Simulation summary

Compound  System  Theory  Remark  Quadrupole coupling C_Q of ¹⁷O [MHz]
low-density amorphous structure of InGaZnO4 at 5.24 grams per cubic centimetre  O atom (bonded to 1 In and 2 Ga; 2.87 Å from the defect) at an O vacancy holding two H (charge 0; as two H on metals; the missing O was bonded to 2 In and 1 Ga; nearest metals Ga at 1.8 Å, In at 2.3 Å, In at 2.4 Å, Ga at 3.2 Å and Ga at 3.4 Å)  HSE06 on r2SCAN geometries  such values missed their lab check; a learned potential made the glass  5.32
a-InGaZnO (In:Ga:Zn = 1:2:1)  O atom (bonded to 1 In, 1 Ga and 2 Zn at 1.82 to 2.37 Å), defect-free, quenched sample 3  HSE06 on r2SCAN geometries  such values missed their lab check; a learned potential made the glass  3.75
a-InGaZnO (In:Ga:Zn = 2:1:2)  O atom (bonded to 2 In and 1 Ga at 1.79 to 2.24 Å), defect-free, quenched sample 3  r2SCAN with semicore states  such values missed their lab check; a learned potential made the glass  4.35
a-InGaZnO (In:Ga:Zn = 1:1:2)  O atom (bonded to 2 Ga and 1 Zn; 3.57 Å from the defect) at an O vacancy (charge 0; the missing O was bonded to 1 In and 2 Ga; nearest metals Ga at 1.5 Å, Ga at 1.6 Å, In at 2.3 Å, Zn at 3.1 Å and Ga at 3.4 Å)  HSE06 on r2SCAN geometries  such values missed their lab check; a learned potential made the glass  4.81